{"compound": "sapphire (Al₂O₃)", "system": "(Ca(Al)–Cuᵢ) defect complex, charge +2, spin 1, about C1 symmetry, nucleus: Al with 6 O at 1.80 to 1.99 Å and 1 Cu at 2.27 Å, 2.27 Å from the atom with the most spin", "method": "DD-PBE0 on HSE06 geometries", "quadrupole coupling constant C_Q(²⁷Al) [MHz]": -1.09, "spin density integrated over the atom's Voronoi cell [electrons]": -0.007}
{"compound": "wurtzite AlN", "system": "point defect W(Al), charge 0, spin 3/2, about Cs symmetry, nucleus: Al with 4 N at 1.88 to 1.89 Å, 3.23 Å from the atom with the most spin", "method": "PBEsol on HSE06 geometries", "remark": "the ground state is unsure", "quadrupole coupling constant C_Q(²⁷Al) [MHz]": 2.49, "spin density integrated over the atom's Voronoi cell [electrons]": 0.022}